clean Si(001)-(2×1) surface, gain peak (mostly the Si-H stretch of SiH2 bonded to C and Ge) in the infrared difference spectrum (after less before, reacting groups only, field normal to the surface, 20 cm-1 line width) of the step SiH3CH3(g) → SiH2CH3* + H* (at the two atoms of one dimer (bare Si and bare Ge)), cell covering 2.4 square nanometres | r²SCAN+rVV10 (remark: the product may have lower forms) | harmonic vibrational frequency: 2206 cm-1
β-Si3N4(0001) with 6.0 NH2 and 6.0 NH per nm², band of the bend of NH bonded to two Si (one mode per cell) at the reacting site before the step N-MoF5* + NH3 → N-MoF4(NH2)* + HF (earlier: MoF6 binds at N-H and loses F as HF; one surface proton had also moved), 1.5 nm² cell | rev-vdW-DF2 (remark: such values missed their lab check in r2SCAN+rVV10) | harmonic vibrational frequency: 1201 cm-1
α-quartz SiO2 [P3221], C on Si's site next to interstitial Li, charge -1, C1 symmetry, local vibrational mode: the 2nd highest of 3, an asymmetric O-C-O stretch, in a phonon gap | HSE06 at r²SCAN's lattice (remark: its lab check passed, but had no case like this) | harmonic frequency: 1064 cm-1
4H-carborundum, (Nᵢ–Hᵢ) defect complex, 4H polytype, charge 0, Cs symmetry, local vibrational mode: the 3rd highest of 8, mainly a stretch of C-N | HSE06 at r²SCAN's lattice | harmonic frequency: 1326 cm-1